Calculated properties

Compound	System	Method	Remark	Result
bare TiN(100) slab	tricarbonyl(1,3-cyclohexadiene)ruthenium adsorbed on a full inhibitor layer of acetic acid (bound by AcOH → C2H3O2* + ½ H2; 5.6 per nm²), 1.78 nm² cell, gas at 10 Pa	transition-state theory on rev-vdW-DF2//r²SCAN+rVV10	not checked against measurements; its electronic state is in doubt; with estimated vibrations	log10 θ_mol,eq (fractional, non-reactive) at 250 °C -12.2
amorphous SiO₂ film surface with an areal OH density of 4.1/nm²	MoCl5 adsorbed on a full inhibitor layer of trimethoxy(phenyl)silane (bound by SiPh(OMe)3 + H* → SiC8H11O2* + CH4O; 2.1 per nm²), less one molecule per cell,, 1.45 nm² cell, gas at 10 Pa	transition-state theory on HSE06-D3(BJ)//r²SCAN+rVV10	not checked against measurements; one patch of a glass that a learned potential made; the reference layer relaxed to a lower form; the slab has a lower form; with estimated vibrations	log10 θ_mol,eq (fractional, non-reactive) at 400 °C -3.6
bare Ru(0001)	HfCl4 adsorbed on a full inhibitor layer of CF3COOH (bound by CF3COOH → C2O2F3* + ½ H2; 6.3 per nm²), 1.57 nm² cell, gas at 10 Pa	transition-state theory on rev-vdW-DF2//r²SCAN+rVV10	not checked against measurements; with estimated vibrations	log10 θ_mol,eq (fractional, non-reactive) at 250 °C -10.9
bare tungsten(110)	Si2Cl6 adsorbed on a full inhibitor layer of butanethiol (bound by BuSH → C4H9* + S* + ½ H2; 2.7 per nm²), 1.48 nm² cell, gas at 10 Pa	transition-state theory on rev-vdW-DF2//r²SCAN+rVV10	not checked against measurements; with estimated vibrations	log10 θ_mol,eq (fractional, non-reactive) at 400 °C -9.3
adsorbate-free amorphous HfO₂	RuO4 adsorbed, 1.19 nm² cell, gas at 10 Pa	transition-state theory on rev-vdW-DF2//r²SCAN+rVV10	this method missed its lab check on desorption; one patch of a glass that a learned potential made	log10 θ_mol,eq (fractional, non-reactive) at 250 °C -2.6
amorphous Si₃N₄ at coverages of 4.3 NH₂/nm² and 4.3 NH/nm² after conversion of one N-H* site to N-WF₅* by WF₆ with release of HF	H2 adsorbed, 1.16 nm² cell, gas at 10 Pa	transition-state theory on optB88-vdW//r²SCAN+rVV10	not checked against measurements; one patch of a glass that a learned potential made; the precursor's own reaction is doubtful; the slab has a lower form	log10 θ_mol,eq (fractional, non-reactive) at 250 °C -7.5
bare copper(111)	RuO4 adsorbed on a full inhibitor layer of trichloro(propyl)silane (bound by Si(nPr)Cl3 → SiC3H7Cl2* + Cl*; 2.0 per nm²), 1.48 nm² cell, gas at 10 Pa	transition-state theory on rev-vdW-DF2//r²SCAN+rVV10	not checked against measurements; it binds more strongly between the inhibitors; with estimated vibrations	log10 θ_mol,eq (fractional, non-reactive) at 250 °C -7.1
bare molybdenum(110)	MoO2Br2 adsorbed on a full inhibitor layer of acetylacetone (enol) (bound by Hacac → C5H7O2* + ½ H2; 3.3 per nm²), less one molecule per cell,, 1.54 nm² cell, gas at 10 Pa	transition-state theory on optB88-vdW//r²SCAN+rVV10	not checked against measurements; with estimated vibrations	log10 θ_mol,eq (fractional, non-reactive) at 400 °C 0.0
amorphous Al₂O₃ film surface with an areal OH density of 7.2/nm²	MoCl5 adsorbed on a full inhibitor layer of hexafluoroacetylacetone (enol) (bound by Hhfac + OH* → C5HO2F6* + H2O; 2.7 per nm²), 1.11 nm² cell, gas at 10 Pa	transition-state theory on r²SCAN+rVV10	not checked against measurements; one patch of a glass that a learned potential made; the slab has a lower form; with estimated vibrations	log10 θ_mol,eq (fractional, non-reactive) at 400 °C -9.8
amorphous TiO₂ film surface with an areal OH density of 4.1/nm²	pyridine adsorbed, 1.46 nm² cell, gas at 10 Pa	transition-state theory on r²SCAN+rVV10	not checked against measurements; one patch of a glass that a learned potential made	log10 θ_mol,eq (fractional, non-reactive) at 250 °C -0.7